compound & case & functional & remark & result \\
\hline
Si(100)-(2×1), with one H on each dimer atom & etch step Br2(g) → Br (on its neighbour Si) + Br (on the site's own Si), with the surface's Si-Si parted (the first reaction of Br2 near the Si-Si back bond of (*Si)2(*SiH)SiH), 1.18 nm² cell & ωB97M-V//r2SCAN+rVV10 & not checked against measurements & ΔE$_{ads}$ before reaction (negative if bound) -0.21 eV; reaction energy relative to the separated reactants -2.76 eV \\
an isolated pair of neutral Ti and I atoms & lowest electronic state found, relative to the separate atoms & scalar-relativistic ωB97M-V & not checked against measurements & interatomic potential energy U(r) at r = 0.25 Å 11742.5 eV; interatomic potential energy U(r) at r = 0.3 Å 7558.4 eV; interatomic potential energy U(r) at r = 0.35 Å 5106.3 eV; interatomic potential energy U(r) at r = 0.4 Å 3592.3 eV; interatomic potential energy U(r) at r = 0.45 Å 2614.4 eV; interatomic potential energy U(r) at r = 0.5 Å 1938.8 eV \\
amorphous hydrogenated silicon nitride (SiN:H) with 20 atomic percent hydrogen (simulation cell Si$_{44}$N$_{62}$H$_{26}$) & reaction Si-H + CH3OH → Si-OCH3 + H2 of one molecule with one Si-H bond, at one Si–H bond of length 1.48 Å chosen for a low saddle-point energy, with nearest neighbours 1 H and 3 N for the attacked atom and 1 Si for the leaving atom & rev-vdW-DF2 on r2SCAN+rVV10 geometries & not checked against measurements; the glass is a bond-switching model & E(pre-reaction complex) − E(empty glass) − E(free molecule) -0.85 eV \\
substrate-free HfO$_2$ film 2 cation layers thick, cut parallel to the (001) plane of the monoclinic P21/c crystal & double-sided H$_2$O adsorption, 2 per side per 26 Å² cell & r2SCAN on r2SCAN+rVV10 geometries & not checked against measurements & formation energy relative to monoclinic P21/c bulk and gas-phase H$_2$O at 0 K -68.1 meV per cation \\
gas-phase ion-pair formation e⁻ + InH3(PMe3) → InH2(PMe3)⁺ + H⁻ + e⁻ & - & ωB97M-V//ωB97X-D3(BJ) & not checked against measurements & thermodynamic threshold (T = 0 K) 7.61 eV \\
InAs (F-43m) with S on 3.7% of the As sites (6.6×10²⁰ cm⁻³) & periodic array of neutral dopants, at the undoped r2SCAN+rVV10 lattice, no spin-orbit coupling & r²SCAN & not checked against measurements & ratio of doped to pristine band group velocity at the Fermi level, with supercell folding corrected for 0.97; spectral weight of the unfolded band at the Fermi surface 89 %; projection of the band onto S atoms at the Fermi surface 2.5 %; replaced-atom character of the undoped band at the Fermi surface 1.4 % \\
amorphous Ga-Zn oxide (Ga:Zn = 1:1) & Ga atom (bonded to 4 O; 3.67 Å from the defect) at interstitial H (charge -1; as H on metal; nearest metals Ga at 1.6 Å, Zn at 2.4 Å, Ga at 3.0 Å, Ga at 3.2 Å and Zn at 3.3 Å) & LAK on r2SCAN geometries & such values missed their lab check; a learned potential made the glass; usually not the lowest form at this charge & gallium-71 quadrupolar coupling C_Q 24.6 MHz \\
SiCl$_2$SiCl$_3$* → SiCl$_3$* + SiCl$_2$* on TiSi(210) (Si-term., b < c < a) & - & r2SCAN+rVV10//rev-vdW-DF2 & the same calculation in rev-vdW-DF2 missed its lab check; an earlier saddle may be higher & activation energy from the adsorbed reactant 0.63 eV \\
amorphous InGaZnO$_4$ with a low mass density of 5.53 g cm⁻³ & Ga atom (bonded to 4 O; 3.01 Å from the defect) at an O vacancy holding one H (charge -1; as H on metal; the missing O was bonded to 4 In; nearest metals In at 1.9 Å, In at 2.0 Å, In at 2.5 Å, In at 2.7 Å and Ga at 3.6 Å) & LAK on r2SCAN geometries & such values missed their lab check; a learned potential made the glass; metals trap two of the electrons, and in HSE06 such forms are almost never as stable as charge +1; includes a lasting rearrangement of the glass & gallium-71 quadrupolar coupling C_Q 11.6 MHz \\
amorphous In-Ga oxide (In:Ga = 3:1) & 12 O atoms (those within 4 Å of the defect) at an O vacancy (charge +2; the missing O was bonded to 2 In and 1 Ga; nearest metals In at 2.1 Å, Ga at 2.4 Å, In at 2.8 Å, In at 3.1 Å and In at 3.5 Å) & r²SCAN & not checked against measurements; a learned potential made the glass; includes a lasting rearrangement of the glass; without the cell's charged background, about 0.2 eV higher per unit of positive charge & average initial-state O 1s BE shift vs. the same atoms in the defect-free cell 0.04 eV \\
Ge-Cl cleavage by OH⁻(aq) in Ge(OH)$_3$-Cl & associative pathway, 3 additional explicit waters, etchant concentration 1 mol/L & ωB97M-V/SMD//B3LYP-D4 & this method missed its lab check; the change with temperature is unreliable & effective activation Gibbs energy at 80 °C (maximum rise above the lowest preceding minimum, reactants included) 36.6 kJ/mol; log10 of the Eyring rate constant per bond (s⁻¹) at 80 °C and 1 M etchant 7.5 \\
bare CoSi2(111), ending in a Si-Co-Si trilayer & surface Co atom (bonded to 7 Si, and to C of the adsorbate; 0.3 Å below the adsorbate-free surface's top heavy atom) beside reacted Co(CO)3(NO) (split into C2CoNO3 (on Co and Si) and CO (on Co)), coverage 0.91 per nm² & RPBE ΔSCF on r2SCAN+rVV10 geometries & its lab check passed, but had no case like this; other products may be lower & Co 2p3/2 core-level shift with respect to the substrate line 0.50 eV \\